{"compound": "CH3C(CH)C(CH2)CH3(a) → CH3C(CH)C(CH)CH3(a) + H(a) on RuAl(110)-Al/Ru", "method": "rev-vdW-DF2", "remark": "this method missed its lab check", "reaction barrier measured from the adsorbed reactant [eV]": 0.41}